{"compound": "Nb2C", "space_group": "P-3m1, no. 164", "method": "linear response in r2SCAN", "electron-phonon coupling λ": 0.21}
{"compound": "CuTaO3", "space_group": "C2/m, no. 12", "method": "r²SCAN", "formation energy [eV/atom]": -2.28}
{"compound": "V8Sn", "space_group": "R-3", "system": "spin-orbit: if heavy", "method": "Ziman's formula (on r2SCAN's electron-phonon coupling, with PBEsol's spin-orbit correction)", "rise of the phonon-limited resistivity with temperature at 300 K in r2SCAN, with any correction for spin-orbit coupling [% per K]": 0.380}
{"compound": "Ca2ScPt7P3", "space_group": "I-4m2", "method": "phonons alone in PBEsol, at 300 K", "mean free path of electrons at 300 K [nm]": 6.8}
{"compound": "Sr5CrN5", "space_group": "C2/m, no. 12", "method": "HSE06", "calculated least direct gap [eV]": 0.77, "calculated band gap with spin-orbit coupling [eV]": 0.59}
{"compound": "Bi4MgSe7", "space_group": "P-3m1, no. 164", "method": "r2SCAN+rVV10", "calculated least direct gap [eV]": 0.77}
{"compound": "V3B2", "space_group": "P4/mbm, no. 127", "method": "r²SCAN", "shear modulus [GPa]": 215, "Young's modulus [GPa]": 509}
{"compound": "RbAlF4", "space_group": "P4/mbm, no. 127", "method": "a fit to the RPA's screening (on r2SCAN's bands)", "inverse range of the screening [Å⁻¹]": 1.47}
{"compound": "Zn4In2O7", "space_group": "P6_3/mmc, no. 194", "method": "r²SCAN", "shear modulus [GPa]": 48, "Young's modulus [GPa]": 130}
{"compound": "GaTe", "space_group": "R-3m, no. 166", "expt.": "GaTe (monoclinic, C2/m): hole mass 1.34 m_e", "method": "a calculation of effective masses (r2SCAN on HSE06+D3's structure, without spin-orbit coupling)", "distance from the electrons' edge to the other spin's [eV]": 0.00, "electrons' distance to the next band at their edge [eV]": 1.58, "holes' least distance to the next band, among the states near their edge [eV]": 1.25, "hole mass in the lightest direction [mₑ]": 0.10, "hole mass in the heaviest direction [mₑ]": 0.66, "distance from the holes' edge to the other spin's [eV]": 0.00}
{"compound": "ZnMnAl4Se8", "space_group": "P-4", "method": "r2SCAN+rVV10", "shear modulus [GPa]": 25, "Young's modulus [GPa]": 63}
{"compound": "Bi3InS6", "space_group": "R3m, no. 160", "method": "r2SCAN+rVV10", "free path beyond which half of the heat is carried at 300 K by the Boltzmann equation in r2SCAN [nm]": 18.7, "mean lattice thermal conductivity with one isotope of each element at 300 K by the Boltzmann equation in r2SCAN [W/(m K)]": 1.46, "share of the heat-carrying phonons' scattering that is by four-phonon collisions at 300 K by the Boltzmann equation in r2SCAN [%]": 13.7, "lattice thermal conductivity in its best direction at 300 K by the Boltzmann equation in r2SCAN [W/(m K)]": 1.92}
{"compound": "La3AlO", "space_group": "Pm-3m, no. 221", "method": "r2SCAN, with independent particles", "film's extinction coefficient k at 365 nm": 2.08, "film's refractive index n at 365 nm": 1.33}
{"compound": "Ni3Zn", "space_group": "Pm-3m, no. 221", "method": "r2SCAN, with independent particles", "film's extinction coefficient k at 193 nm": 1.80, "film's refractive index n at 193 nm": 1.20}
{"compound": "Ge3Te4", "space_group": "R-3m, no. 166", "system": "(01-18) slab", "method": "r²SCAN", "surface energy [J/m2]": 0.16}
{"compound": "Li2Cu5Si4O14", "space_group": "P-1", "method": "HSE06", "highest vibration at Γ, without the longitudinal shift, in HSE06 [cm⁻¹]": 1026, "strength of the strongest infrared line in HSE06 [km/mol per formula unit]": 2159, "strength per volume of all the infrared lines in HSE06 [km/mol per Å³]": 57.33, "share of the strongest infrared line in the strength of all, in HSE06 [%]": 14}